DFT results

formula & symmetry & case & method & proportion of states on the magnetic ions at the poorer edge of the DMFT band gap, defined as 0 if the gap is absent or set by a broad band [%] \\
\hline
double perovskite Ba2MnWO6 & Fm-3m & double counting: following, kelvin: 600 & PBEsol+DMFT at 600 K & 2 \\